Calculations on an In substitutional on Si (11-fold site) in nickel silicide (Ni₂Si) (space group P6̄2m) (1-in-9 replacement) with r²SCAN yield an a-axis lattice constant of 6.321 Å, a unit cell dimension c of 2.904 Å, a mean dopant-site bond length (CN = 11) of 2.642 Å and a lattice volume change on a per-atom basis of 4.350 %.
Calculations on ordered ScZr₀.₂₅Ti₀.₇₅Co₂ (space group Pm3̄m) with r²SCAN (remark: doubtful) yield a V/N of 15 Å³/atom.
With HISS, we obtain for the (112̄0) face of sodium lithium cobalt hydride (Na₂LiCoH₆) (space group P3̄m1) (5.0-Å-thick slab) a VBM depth below vacuum of 6.3 eV.
Calculations on the (110) face of wolframite-type ScTaO₄ (3.7-Å-thick slab) with LDA yield a calculated minimum direct band gap of 3.660 eV.